Calculated properties

[DFT (r2SCAN)] Y4GaAlO (Cmcm): EFG V_zz (Ga) = -2.80 ×10²¹ V/m², EFG asymmetry (Ga) = 0.18, size of the Ga NMR quadrupolar coupling C_Q = 11.6 MHz, max. NQR freq. (Ga) = 5.82 MHz, EFG V_zz (Al) = -0.74 ×10²¹ V/m², EFG asymmetry (Al) = 0.21